RPBE run on Ge₄Si (space group Imma, orthorhombic), neutral Si vacancy, 30-atom supercell finished: computed E_gap (HOMO-LUMO) = 0.000 eV
rev-vdW-DF2 run on Al₇PAs₆ (space group R3m, rhombohedral), neutral Al antisite on the As site (site 4 of 6), 56-atom supercell (remark: doubtful: the moment doesn't fit the electron count, so bands are partly filled on this k-mesh) finished: computed E_gap (HOMO-LUMO) = 0.000 eV